Calculations on a Ni(In) center in zinc-blende indium monophosphide (lowest-energy structure taken separately for each charge) with DD-r²SCAN yield a triply degenerate eigenvalue of the elastic dipole tensor (q = 0, > 0 for dilatation of the crystal) of -8.5 eV.

Calculations on Ru on Ta's site in rock-salt TaC in Fm-3m with PBEsol (remark: not checked against measurements) yield an elastic dipole P, with P_ij = P δ_ij (positive for expansion of the host) of -3.8 eV.